First-principles data

r2SCAN meta-GGA gives the (10-10) surface of Zr9Mo4O3 (P63/mmc) (ending in 2 Zr over 4 O and, on the other side, ending in 2 Zr over Zr4Mo) a mean surface energy of 1.75 J/m² and a mean tensile surface stress averaged over directions of 1.5 N/m.